Computed values

HSE06, with r²SCAN's spin-orbit correction run on Ga4AlAs5 in R3m, no. 160 finished: theoretical energy gap of the cell's light-absorbing material = 1.41 eV [experiment: Al0.2Ga0.8As (alloy, F-43m): band gap = 1.7 eV (film, host layers of quantum well solar cell)]
HSE06 run on AgPdF3 in R-3c finished: HSE06 mean altermagnetic band splitting = 0.020 eV
r²SCAN+rVV10 run on Zn4SnO5 in Iba2 finished: volume = 13 Å³ per atom
r²SCAN+U run on LaNiInRuO6 in P-1, no. 2 finished: theoretical direct gap E_g^dir = 0.49 eV